DFT results

compound & case & functional & remark & ¹⁷O quadrupole coupling constant (C_Q) [MHz] \\
\hline
underdense amorphous InGaZnO$_{4}$ of density 5.53 g/cm³ & O atom (bonded to 1 Ga and 2 Zn at 1.84 to 1.96 Å), quenched structure 7, no defects & LAK on r2SCAN geometries & such values missed their lab check; a learned potential made the glass & 4.40 \\